Computed values

Rb4CrNp3S8 (R-3m, no. 166), Mössbauer hyperfine parameters of 237Np | r2SCAN+rVV10 | Np Mössbauer isomer shift with respect to NpAl2 16 mm/s
C4H8Cl2NpO3 (C2/c), 237Np Mössbauer spectrum | r2SCAN+rVV10 | Np Mössbauer isomer shift with respect to NpAl2 -41 mm/s
Ca2NpS4 (Pbam), 237Np Mössbauer spectrum | DFT-r2SCAN | Np Mössbauer isomer shift with respect to NpAl2 -4 mm/s
LiNpSb2O8 (Cmmm, no. 65), Mössbauer hyperfine parameters of 237Np | DFT-r2SCAN | Np Mössbauer isomer shift with respect to NpAl2 -36 mm/s
CsK2NpO5 (Immm, no. 71), Mössbauer hyperfine parameters of 237Np | DFT-r2SCAN | Np Mössbauer isomer shift with respect to NpAl2 -81 mm/s | nuclear quadrupole coupling constant of neptunium -92.05 mm/s | V_zz at the Np nucleus -47.0 ×10²¹ V/m² | EFG asymmetry parameter η at the Np site 0.02
Na2PbNp3S8 (R3m, no. 160), Mössbauer hyperfine parameters of 237Np | r2SCAN+rVV10 | Np Mössbauer isomer shift with respect to NpAl2 -2 mm/s
KPb2NpBr8 (P2/m), 237Np Mössbauer spectrum | DFT-r2SCAN | Np Mössbauer isomer shift with respect to NpAl2 29 mm/s
AgNpBr6 (C2/m), 237Np Mössbauer spectrum | r2SCAN+rVV10 | Np Mössbauer isomer shift with respect to NpAl2 -5 mm/s
Ag2NpI8 (C2/m, no. 12), Mössbauer hyperfine parameters of 237Np | r2SCAN+rVV10 | Np Mössbauer isomer shift with respect to NpAl2 4 mm/s
Tl5NpO6 (C2/m, no. 12), Mössbauer hyperfine parameters of 237Np | DFT-r2SCAN | Np Mössbauer isomer shift with respect to NpAl2 -81 mm/s | nuclear quadrupole coupling constant of neptunium -50.40 mm/s | V_zz at the Np nucleus -25.8 ×10²¹ V/m² | EFG asymmetry parameter η at the Np site 0.13
CsLiNpO3 (Cmcm, no. 63), Mössbauer hyperfine parameters of 237Np | DFT-r2SCAN | Np Mössbauer isomer shift with respect to NpAl2 -6 mm/s
Rb3Np2ZrSe6 (C2/m, no. 12), Mössbauer hyperfine parameters of 237Np | r2SCAN+rVV10 | Np Mössbauer isomer shift with respect to NpAl2 23 mm/s
Sr2NpPuN4 (P2/m, no. 10), Mössbauer hyperfine parameters of 237Np | DFT-r2SCAN | Np Mössbauer isomer shift with respect to NpAl2 -11 mm/s
NpPo (R-3m, no. 166), Mössbauer hyperfine parameters of 237Np | r2SCAN+rVV10 | Np Mössbauer isomer shift with respect to NpAl2 32 mm/s
Np(IO3)4 (P42/n, no. 86), Mössbauer hyperfine parameters of 237Np | r2SCAN+rVV10 | Np Mössbauer isomer shift with respect to NpAl2 -6 mm/s
Ba2CeNpO6 (Fm-3m, no. 225), Mössbauer hyperfine parameters of 237Np | DFT-r2SCAN | Np Mössbauer isomer shift with respect to NpAl2 -14 mm/s | nuclear quadrupole coupling constant of neptunium 0.00 mm/s